According to LAK on r2SCAN geometries, an O atom (neighbours Zn at 1.99 Å (which has 4 O), In at 2.16 Å (6 O), In at 2.19 Å (5 O), Ga at 2.21 Å (5 O); 3.92 Å from the defect) at an O vacancy holding one H (charge 0; as H on metal; the missing O was bonded to 3 In and 1 Zn; nearest metals In at 1.8 Å, Zn at 2.1 Å, In at 2.2 Å, In at 2.4 Å and Ga at 3.3 Å) in amorphous oxide with a metal composition of In:Ga:Zn = 2:1:1 (remark: a learned potential made the glass; it may ionize in a larger cell; this form is never the stable one in HSE06) has an atomic s spin population ρ_s in the PAW sphere of 0.009 electrons and a p-projected spin density integrated over the atomic PAW sphere of 0.086 electrons.
According to r²SCAN, gallium(III) arsenide (GaAs) (F-43m, No. 216) (in biaxial tension in (111), equal strains in the plane, free along its normal) has an E_strain at 24% biaxial strain of 732.0 meV per atom.
According to r2SCAN+rVV10, layered hexagonal ZnO alloyed with Mg (33.3% of the cation sublattice), flat layers imposed (clamped to the wurtzite phase's (0001) plane at -3% biaxial strain, one quasi-random Zn32Mg16O48 cell) (remark: not checked against measurements) has a lattice parameter a of 3.142 Å and a lattice constant c of 5.473 Å.
At the r²SCAN level, an O atom (bonded to 1 In and 3 Zn at 1.91 to 2.25 Å) in amorphous oxide with a metal composition of In:Ga:Zn = 1:1:4 (defect-free, quenched sample 2) (remark: such values missed their lab check; a learned potential made the glass; the sign means little, as η is near 1) shows a C_Q(¹⁷O) of 0.83 MHz and an asymmetry parameter of the nuclear quadrupole interaction of 0.95.
At the RPBE on r2SCAN geometries level, amorphous Ru50Ta50 with one added Pd atom (relaxed from the largest voids, mean over sites) (remark: the same calculation in r2SCAN missed its lab check; a learned potential made the glass; other atoms move most in some hops; single hops understate the barrier to diffusion) shows a min E_m (single hop) of 0.92 eV.
According to r2SCAN+rVV10, one Ag atom on free-standing monolayer 1H-MoSe2 with one Mo vacancy (remark: this method missed its lab check) has a −ΔE_ads at the most stable site, relative to the free atom of 3.70 eV, a formation energy at the most stable site, referenced to bulk Ag of -0.54 eV and a most favorable site energy, adatom on the perfect sheet as reference of -2.86 eV.
At the scalar-relativistic r2SCAN level, an isolated pair of neutral Al and Mn atoms (lowest electronic state found) shows a HOMO energy at 1.6 Å of -4.28 eV, a HOMO energy at 1.8 Å of -4.47 eV, a HOMO energy at 2 Å of -4.11 eV and a HOMO energy at 2.2 Å of -3.87 eV.
At the LDA on r2SCAN+rVV10 geometries level, a free-standing (100) film of 6 cation layers cut from antipolar orthorhombic (Pbca) ZrO2 (indexed on a 10.1 × 5.3 × 5.1 Å cell, with 2 HF taken up on each face per 27 Å² cell) (remark: not checked against measurements; sensitive to the arrangement of H) shows an absolute vacuum-level difference between the two surfaces of 0.00 eV.
At the B2GP-PLYP-D3(BJ)//ωB97X-D3(BJ) level, the vapor-phase elimination of atomic I from AlI2 to give AlI (remark: not checked against measurements) shows a bond dissociation energy (BDE) at 0 K of 1.70 eV.
At the transition-state theory on r2SCAN+rVV10 level, MoCl5 adsorbed on a full inhibitor layer of tris(dimethylamino)(methyl)silane (bound by SiMe(NMe2)3 → SiC5H15N2* + C2H6N*; 1.3 per nm²), less one molecule per cell, on Mo (110), bare (1.54 nm² cell) (remark: not checked against measurements; with estimated vibrations) shows an Arrhenius activation energy of molecular desorption at 400 °C of 7.08 eV, a log10(A_des / s⁻¹) for molecular desorption at 400 °C of 18.1, a log10[k_des,mol (s⁻¹)] at 250 °C of -50.2, a log10[k_des,mol (s⁻¹)] at 400 °C of -34.9 and a log10[k_des,mol (s⁻¹)] at 550 °C of -25.3.
According to rev-vdW-DF2, solid-state TiCl4 (molecular crystal, space group P21/c, 4 formula units per primitive cell) has a density ρ of 2.138 g/cm³, a length of the unique-axis lattice vector of 6.463 Å and a lowest optical phonon frequency ω_opt(Γ) of 38 cm^-1.
At the r2SCAN+rVV10 level, aluminum-doped Hf0.5Zr0.5O2, monoclinic P21/c polymorph, 6.25% cation-site substitution, 1.56% of O sites vacant as compensation (clamped to the polar phase's (111) plane at +2% biaxial strain, in its own lowest orientation, one quasi-random Hf15Zr15Al2O63 cell) shows a V/N_cation of 33.23 Å³ and an average in-plane stress (positive = tensile, negative = compressive) of -2.5 GPa.
At the PBEsol (partly with r2SCAN force constants) + T-matrix and Boltzmann transport level, the Al_C defect in 4H-silicon carbide (4H polytype, hexagonal (h) C site, charge +1, 2 unpaired electrons, no free-carrier scattering, 1e20 defects/cm³, averaged over directions) (remark: the same calculation in r2SCAN missed its lab check on dopants that give free carriers; the defect's scattering is probably a little low; leaves out scattering by the defect's spin or reorientation; from a small supercell, whose images affect the defect strongly; sensitive to a small gap between the defect's levels) shows a phonon thermal conductivity degradation (T = 300 K) of 67 % and a defect contribution to the thermal resistivity at 300 K of 4.8 m K/kW.
At the ωB97M-V//r2SCAN+rVV10 level, the reaction O-H* + SiH2(NEt2)2 → O-SiH2(NEt2)* + HNEt2 (first ligand exchange) on hydroxylated α-Al2O3(0001), with 15.3 bridging OH per nm² (1.37 nm² cell) (remark: r2SCAN+rVV10 missed its lab check on barriers) shows a ΔE‡ (from the adsorbed state) of 0.77 eV, a saddle-point energy relative to the separated reactants of -0.09 eV, a backward barrier from the adsorbed products of 1.39 eV and an overall activation energy, largest rise from any state to a later one, with desorption included of 0.77 eV.
At the r²SCAN level, hydrogen interstitial defect in amorphous In-Al-Zn oxide of metal composition In:Al:Zn = 3:1:2 (charge -1, as a hydroxyl whose O is bonded to Zn at 2.12 Å, In at 2.25 Å, Zn at 2.27 Å, with the next O 2.39 Å from H) (remark: a learned potential made the glass; this method's wavenumbers just missed their lab check) shows a harmonic vibrational frequency of the O-H stretch of 3721 cm^-1, a r(O–H) of 0.968 Å and a net charge on H by Bader partitioning of 0.57 e.
At the r²SCAN level, fcc Al(100) with one adsorbed C atom per cell (128 Å² surface cell) shows an avg. Al-C bond length, deposit–substrate of 2.06 Å.